Computed values

1. hydroxylated monoclinic HfO2(-111), with 2.3 terminal OH and 2.3 bridging OH per nm², band of the Hf-O stretch of O bonded to Hf and Si (the higher in wavenumber of 2 such; one mode per cell) at the reacting site after the step O-H* + SiH3(NSi2H6) → O-SiH3* + disilazane, 1.3 nm² cell: DFT-PBEsol (remark: the product may have lower forms) mean length of the stretching bonds 2.031 Å
2. α-cristobalite SiO2(101) surface with 4.9 single silanol groups per nm², band of the C-C stretch of CH2 bonded to two C (mixed with the bend of CH bonded to two C and Ir; 2 modes per cell) at the reacting site after the step O-H* + Ir(MeCp)(chd) → O-Ir(chd)* + MeCpH (chd = 1,3-cyclohexadiene), 1.6 nm² surface cell: rev-vdW-DF2 (remark: the product may have lower forms) mean length of the stretching bonds 1.522 Å